Ca2Ga3SiZn4 (P-4m2), neutral Zn vacancy defect (site 3 of 3), 30-atom cell; PBEsol; density of states within about 0.4 eV of the Fermi energy 0.309 states/eV per atom
AgAlPdPt (P4mm), neutral Pd-on-Ag antisite, 32-atom cell; HISS; density of states within about 0.4 eV of the Fermi energy 0.218 states/eV per atom
double perovskite CeIrO6Sr2; PBEsol; density of states within about 0.4 eV of the Fermi energy 0.489 states/eV per atom; spin polarisation near the Fermi level -19.04 %; maximum atom-resolved spin moment 0.288 μB
Ru17PbB18 (R3m); vdW-DF3-opt1; density of states within about 0.4 eV of the Fermi energy 0.338 states/eV per atom
CaN6Sc2Zr3 (P-1); r2SCAN; density of states within about 0.4 eV of the Fermi energy 0.200 states/eV per atom
Ge2SbTi5 (I4/mcm); PBEsol (remark: doubtful: it relaxed to a cell whose proportions differ from the given one's by over 8%); density of states within about 0.4 eV of the Fermi energy 1.001 states/eV per atom
Ag3Zn4 (I4/mmm); AM05; density of states within about 0.4 eV of the Fermi energy 0.234 states/eV per atom
IrNbTa2 (P42/mmc), neutral Ta vacancy defect, 32-atom cell; PBEsol; density of states within about 0.4 eV of the Fermi energy 0.688 states/eV per atom